Crystal, Case, Method, Result
gas-phase ligand exchange Ru(dmpd)2 + AlCl3 → Ru(dmpd)Cl + Al(dmpd)Cl2, "dmpd: 2,4-dimethylpentadienyl", ωB97X-D3(BJ), Al-C distance (new bond in the second product) 1.99 Å; Al-C Mayer bond order (new bond in the second product) 1.73; Hirshfeld charge on the Al in the second product 0.40 e
ligand-exchange pathway from AlH(C2H5)(CH3) + Zn(C2H5)2 to AlH(C2H5)2 + Zn(C2H5)(CH3) in the gas phase, -, ωB97X-D3(BJ), Al-C distance (reacting bond in the first reactant) 1.95 Å; Al-C Mayer bond order (reacting bond in the first reactant) 1.08; Hirshfeld charge on the Al in the first reactant 0.55 e; Zn-C distance (reacting bond in the second reactant) 1.96 Å; Zn-C Mayer bond order (reacting bond in the second reactant) 0.97; Hirshfeld charge on the Zn in the second reactant 0.48 e
an intermediate of the gas-phase ligand exchange Co(EtCp)2 + AlH3 → CoH(EtCp) + AlH2(EtCp), "doublet, with both the old and the new bonds", ωB97X-D3(BJ), Al-C distance (bond that the reaction forms) 2.11 Å; Al-C Mayer bond order (bond that the reaction forms) 0.81
intermediate of the gas-phase ligand exchange ScCp2Cl + AlCl3 → ScCpCl2 + AlCpCl2, "singlet state, after bond formation but before bond cleavage", ωB97X-D3(BJ), Al-C distance (bond that the reaction forms) 2.04 Å; Al-C Mayer bond order (bond that the reaction forms) 0.91
transition state of the gas-phase ligand exchange NbH3Cp2 + AlCl3 → NbH3CpCl + AlCpCl2, "singlet pathway, elementary step 1 of 2", ωB97X-D3(BJ), Al-C distance (bond that the reaction forms) 2.04 Å; Al-C Mayer bond order (bond that the reaction forms) 0.69
the reactant complex of the gas-phase protolysis Al(CH3O)2(CH3) + CH3OH → Al(CH3O)3 + CH4, singlet, ωB97X-D3(BJ), Al-C distance (bond that the reaction breaks) 1.95 Å; Al-C Mayer bond order (bond that the reaction breaks) 1.10; H-O distance (bond that the reaction breaks) 0.97 Å; H-O Mayer bond order (bond that the reaction breaks) 0.91; Al-O distance (bond that the reaction forms) 1.98 Å; Al-O Mayer bond order (bond that the reaction forms) 0.50